Computed values

We ran SevenNet-l3i5 (machine-learned potential) on monoclinic In2Al3P3As2 in Cm, #8 and found that its bulk modulus B is 64 GPa.
We ran PET-MAD-S 1.6 (machine-learned potential) on tetragonal ScPt2In in P4/mmm, #123 and found that its bulk modulus B is 134 GPa.
When monoclinic Ag2In2GeO6 in C2/m, #12 is calculated with SevenNet-0 (machine-learned potential), the bulk modulus B is 88 GPa.
When tetragonal MgMnAu2 in P4/mmm, #123 is calculated with r2SCAN, the bulk modulus B is 106 GPa.
We ran SevenNet-0 (machine-learned potential) on tetragonal Rh3BSn in P4/mbm, #127 and found that its bulk modulus B is 172 GPa.
When monoclinic Y2LuScO6 in P2_1/c, #14 is calculated with SevenNet-l3i5+D3(BJ) (machine-learned potential), the bulk modulus B is 161 GPa.
When orthorhombic Cu2SnSSe2 in Cmc2_1, #36 is calculated with PBEsol, the bulk modulus B is 68 GPa.
We ran MACE-MPA-0 (machine-learned potential) on hexagonal Ta3Te4 in P6_3/m, #176 and found that its bulk modulus B is 58 GPa.
We ran PET-OMat-S (machine-learned potential) on tetragonal V2CrCo in P4/mmm, #123 and found that its bulk modulus B is 202 GPa.
When RuFeP4 in P2/m is calculated with SevenNet-0 (machine-learned potential), the bulk modulus B is 164 GPa.
We ran SevenNet-l3i5 (machine-learned potential) on orthorhombic CaMg3La2Pt4 in C222, #21 and found that its bulk modulus B is 73 GPa.
We ran PBEsol on trigonal Co2NiCu in P3m1, #156 and found that its bulk modulus B is 216 GPa.